Simulation summary

Formula & Symmetry & Case & expt. & Method & Result \\
\hline
monoclinic Al$_{2}$O$_{3}$ & Cc, no. 9 & - & Al2O3 (α, R-3c): band gap = 8.8 eV (300 K) & DFT-HSE06 & calculated smallest direct gap 5.77 eV \\
(124) orthorhombic ScAl$_{3}$N$_{4}$ surface & Amm2, no. 38 & - & - & DFT-r2SCAN & surface energy per unit area 1.90 J/m^2 \\
Lu2Mn2O7 & Fd-3m & - & - & r2SCAN+U & compression modulus 216 GPa \\
hexagonal BaCo$_{2}$Al$_{9}$ & P6/mmm, no. 191 & - & - & DFT-r2SCAN & ρ 3.89 g/cm³; energy above the convex hull of competing phases -61 meV per atom; cohesive energy of the solid 4.07 eV atom⁻¹; density of states at the Fermi energy 0.13 per eV per atom \\
Ba(OCN)I & Pnma & (100) surface & - & DFT-r2SCAN & surface energy per unit area 0.25 J/m^2 \\
orthorhombic Zr$_{2}$Ni$_{3}$Ga$_{5}$ & Cmc2$_{1}$, no. 36 & - & - & DFT-r2SCAN & compression modulus 140 GPa \\
Co3Zn5 & Cmmm & - & - & DFT-r2SCAN & compression modulus 136 GPa \\
BaCa2O3 & P-3m1 & (10-13) surface & - & DFT-r2SCAN & surface energy per unit area 0.65 J/m^2 \\
tetragonal YCo$_{4}$B$_{4}$ & P4$_{2}$/nmc, no. 137 & - & - & DFT-r2SCAN & elastic shear modulus 117 GPa; modulus of elasticity 302 GPa \\
orthorhombic Fe$_{2}$WO$_{6}$ & Pbcn, no. 60 & - & - & r2SCAN+U & elastic shear modulus 85 GPa; modulus of elasticity 224 GPa \\
tetragonal Th$_{3}$Al$_{2}$C$_{2}$ & I4/mmm, no. 139 & - & - & DFT-r2SCAN & ρ 8.71 g/cm³; energy above the convex hull of competing phases 5 meV per atom; cohesive energy of the solid 6.20 eV atom⁻¹; density of states at the Fermi energy 0.30 per eV per atom \\
monoclinic Li$_{3}$PaS$_{4}$ & P2/c, no. 13 & - & - & DFT-HSE06 & calculated smallest direct gap 2.83 eV \\